formula & space group & theory & ρ$_{calc}$ [g/cm3] & E$_{hull}$ (compound itself excluded from the hull) [meV/atom] & cohesion energy [eV/atom] & density of states at the Fermi energy [per eV per atom] \\
\hline
CeSiO & Cmcm, No. 63 & r²SCAN & 5.67 & 52 & 6.05 & 0.73 \\
NiSbO4 & I41md & r²SCAN & 6.44 & 30 & 4.43 & 0.07 \\